Pd<sub>2</sub>Se<sub>3</sub> (Cmcm, orthorhombic), atomically thin sheet, layer number N = 1
functional: HSEsol
calculated E<sub>gap</sub>: 1.39 eV

Nb4Mo, (110) film, about 10 Å thick ({310} on the underlying cubic axes), with Ni for the outermost Nb
functional: HSE06 hybrid DFT
calculated E<sub>gap</sub>: 0.00 eV

La4Ni5PtMn2Si8 (I-42m)
functional: N12
calculated E<sub>gap</sub>: 0.00 eV

BiAuMgTe<sub>3</sub>(010) surface (P2<sub>1</sub>/m, monoclinic), d<sub>slab</sub> = 8.8 Å
functional: HSE12s
calculated E<sub>gap</sub>: 1.52 eV

Ba4PdAu (C2/c), (001) surface, 12.7 Å film
functional: HSE06 hybrid DFT
calculated E<sub>gap</sub>: 0.00 eV

RhRuBaP<sub>2</sub> (I-4m2, tetragonal)
functional: TASK
calculated E<sub>gap</sub>: 0.00 eV

TlRbCsCl<sub>5</sub> (Imm2, orthorhombic)
functional: r2SCANh
calculated E<sub>gap</sub>: 3.45 eV

Cd3S2Te (Fdd2), (010) surface, 19.2 Å film
functional: HISS+SOC
calculated E<sub>gap</sub>: 2.21 eV

Bi<sub>3</sub>ScSe<sub>6</sub>(010) surface (P2<sub>1</sub>/m, monoclinic), d<sub>slab</sub> = 4.0 Å
functional: DFT (PBEsol)
calculated E<sub>gap</sub>: 1.33 eV

ZnLiCo<sub>4</sub>Ge<sub>2</sub> (P4/mmm, tetragonal)
functional: HSE06 hybrid DFT
calculated E<sub>gap</sub>: 0.00 eV

InAgTi (P6<sub>3</sub>/mmc, hexagonal)
functional: HSE06 hybrid DFT
calculated E<sub>gap</sub>: 0.00 eV

Zn<sub>6</sub>Ni<sub>5</sub>Ir(010) surface (Cmmm, orthorhombic), d<sub>slab</sub> = 18.3 Å
functional: HSE06 hybrid DFT
calculated E<sub>gap</sub>: 0.00 eV

Ga<sub>2</sub>NiRh<sub>3</sub> (P-3m1, trigonal)
functional: r2SCAN meta-GGA
calculated E<sub>gap</sub>: 0.00 eV

BaN<sub>3</sub>Cl (P2<sub>1</sub>/m, monoclinic)
functional: HISS
calculated E<sub>gap</sub>: 5.93 eV

CuRh<sub>3</sub>Mg<sub>4</sub>(100) surface (I4/mmm, tetragonal), d<sub>slab</sub> = 4.4 Å
functional: HSE06 hybrid DFT
calculated E<sub>gap</sub>: 0.00 eV

low quartz (SiO<sub>2</sub>)
functional: HSEsol
calculated E<sub>gap</sub>: 7.69 eV
lab value: band gap 9.0 eV (quartz, approximate)